Simulation summary

trigonal PdNi₄Cu₄In₃ in P3m1; r2SCAN meta-GGA; lattice constant a: 4.224 Å; lattice constant c: 10.53 Å; density: 9.593 g/cm³; mean distance to the nearest neighbour: 2.533 Å; shortest distance from In to its first shell of neighbours: 2.484 Å; longest distance from In to its first shell of neighbours: 3.108 Å